SOGGA gives tetragonal Hf2ZrCu5 (space group I4/mmm) (remark: doubtful: it includes the strain energy of another functional's geometry) an excess enthalpy over a mechanical mixture of P4/mmm Zr3Cu5 and P4/mmm Hf3Cu5 of -1.871 meV atom⁻¹.